a Ga dangling bond (backed by three N) with added H near the interface of Al2SiO5 on GaN(0001), 0.8 Å into the GaN from interface 1, the Ga face, (0001), of GaN against Al2SiO5 by r2SCAN (remark: one site in one model; a lower structure may be missing; not checked against measurements) => energy change upon passivation, with atoms supplied by or released as H2 molecules and the Fermi energy at the center of the GaN bandgap (negative when exothermic) 0.23 eV
the fourth transition state in the aqueous cleavage of the Ge-N bond of GeF3-NH2 (a cluster model of the oxidised surface of a nitride of Ge) by HF with H3O⁺, 3 further explicit waters, etchant at 1 mol/L, its parts already together, associative path; at this point: Ge-N breaks and H transfer by B3LYP-D4/C-PCM => Ge–N distance to the leaving group 2.738 Å, unsigned wavenumber of the imaginary mode 188 1/cm
C-type Y2O3, vacancy–aluminum complex (V(O)–Al(Y)), charge +1, spin 1/2, on the Y site with 6 O at a mean 2.28 Å, about C1 symmetry, nucleus: O with 1 Al at 1.88 Å and 3 Y at 2.39 to 2.55 Å, 4.38 Å from the atom with the most spin by DD-PBE0 on HSE06 geometries => a_iso(¹⁷O) -12.5 MHz, A_dip(¹⁷O) (A∥ = A_iso + 2A_dip) -1.78 MHz, nuclear quadrupole coupling constant of ¹⁷O -2.73 MHz, net unpaired spin inside the atomic Voronoi polyhedron 0.027 electrons
wurtzite ZnO in P63mc, N on O's site next to Si on Zn's site, charge +1, Cs symmetry, local vibrational mode: the 4th highest of 10 by r2SCAN (remark: its lab check passed, but had no case like this) => harmonic frequency ω 750 1/cm, harmonic vibrational frequency with silicon-30 substituted for the defect's silicon-28 atom 747 1/cm, ν̃_harm (¹⁴N → ¹⁵N at the defect's N) 748 1/cm
bare C54-TiSi2(001), surface Ti atom (bonded to 8 Si, and to S of the adsorbate; 0.1 Å below the adsorbate-free surface's top heavy atom) beside adsorbed atomic S, coverage 0.64 per nm² by RPBE ΔSCF on r2SCAN+rVV10 geometries (remark: its lab check passed, but had no case like this; the thin slab distorts; the surface is metastable, as it has a lower form; its calibration, in a metal, may not carry over) => binding energy of the Ti 2p3/2 photoemission line (zero at the Fermi level, calibrated using one measured line) 453.79 eV
initially bare amorphous InGaZnO4, then modified (added HCl: 7.7 per nm²), recoil ejection of ZnCl from the surface, kick along the outward normal to the group ZnCl as a whole with ligands that it shared with its neighbours, which has 1 Zn-O, 2 Zn-Cl and 1 Cl-Zn bonds to the surface and whose Zn lies 0.91 Å below the highest atom, 1.16 nm² cell at 0 K by r2SCAN (remark: a learned potential made the glass) => length of the Zn-O bond anchoring it to the surface prior to recoil 1.92 Å, mean Zn-Cl bond length between it and the substrate before the kick 2.29 Å, length of the Cl-Zn bond anchoring it to the surface prior to recoil 2.34 Å, length of the group's internal Zn-Cl bond before the kick 2.28 Å, summed Bader atomic charges of the moiety before the momentum kick 0.62 e, Bader effective charge of the struck zinc atom before momentum transfer 1.22 e
Rh in Fm-3m, adsorbed Cl* on the (111) facet, unreconstructed, with the B step (close-packed, with a triangular microfacet), on the vicinal (332) surface with terraces 12.3 Å wide, one Cl per 8.0 Å of step, with Cl at the step, bonded to 2 Rh of the step's edge by PBEsol (remark: converged only to about 0.04 eV) => work function change relative to the clean surface 0.19 eV
amorphous Ga-Zn-O with Ga:Zn = 2:1, Ga atom (neighbours O at 1.78, 1.80 and 1.80 Å; nearest metal Zn at 2.99 Å; 2.55 Å from the defect) at an O vacancy (charge +2; the missing O was bonded to 3 Ga and 1 Zn; nearest metals Ga at 2.4 Å, Ga at 2.4 Å, Ga at 2.5 Å, Zn at 2.7 Å and Zn at 3.0 Å) by r2SCAN (remark: such values missed their lab check; a learned potential made the glass; includes a lasting rearrangement of the glass) => ⁷¹Ga QCC (C_Q) 56.8 MHz, asymmetry parameter η of the electric field gradient tensor 0.40